Simulation summary

rock salt scandium monosulfide (space group Fm-3m), vanadium atom occupying a Sc lattice site, sublattice concentration 1/16 / DFT-PBEsol / near-Fermi-level density of states (DOS, window half-width ≈ 0.4 eV): 0.563 states/eV per atom / spin polarization P close to the Fermi level: 5.44 % / total magnetic moment per cell: 2.253 μ_B / largest atomic spin magnetic moment: 2.131 μ_B
hexagonal Ni3Rh(0001) slab (space group P6_3/mmc), 8.2 Å slab / DFT-r2SCAN / surface formation energy: 1.99 J/m²
tetragonal La2NBi(100) slab (space group P4/nmm), 9.5 Å slab / r2SCAN+SOC / VBM depth below vacuum: 2.73 eV
monoclinic LaCaN4 (space group C2), neutral H interstitial, 24-atom supercell, referenced to the pure elements / r2SCAN+SOC (remark: doubtful: it includes the strain energy of another functional's geometry) / formation enthalpy: 0.66 eV
tetragonal ordered FeGa0.2Al0.8 (space group P4/mmm) / DFT-HSE06 (remark: doubtful: it includes the strain energy of another functional's geometry) / E_form: 0.13 eV per atom
monoclinic Al6NiCoPt2 (space group Pm) / DFT-PBEsol / calculated Eg: 0.00 eV
orthorhombic Al6AgCu2Co6 (space group Fmmm) / MACE-MPA-0 (machine-learned potential) (remark: doubtful: it relaxed to a cell whose proportions differ from the given one's by over 8%) / VRH shear modulus G: 55.09 GPa / VRH Young's modulus: 147.3 GPa / highest Γ-point phonon frequency of the simulation cell: 316.3 cm^-1 / ν (Hill average): 0.337 / polycrystalline longitudinal elastic wave velocity vl: 5.805 km/s / transverse sound velocity vt of the polycrystalline aggregate: 2.876 km/s
tetragonal ordered In0.8Ga0.2As(100) slab (space group I-4), 14.2 Å slab / DFT-HSE06 / VBM depth below vacuum: 4.91 eV